{"compound": "In₂Ga₃N₂As₃", "space_group": "Imm2", "system": "uniaxial strain ε = +1% along [100]", "method": "r2SCAN+D3(BJ)", "calculated bandgap energy [eV]": 0.0}
{"compound": "Na5LiS6", "space_group": "Amm2", "system": "+2.4% biaxial strain in the (010) plane", "method": "DFT-PBEsol", "calculated bandgap energy [eV]": 0.5}
{"compound": "InOF", "space_group": "Fddd", "system": "-0.75% biaxial strain in the (010) plane", "method": "HSE06@PBE", "calculated bandgap energy [eV]": 2.9}
{"compound": "K₂MgSnO₄", "space_group": "F-43m", "method": "DFT-PBEsol", "calculated bandgap energy [eV]": 1.7}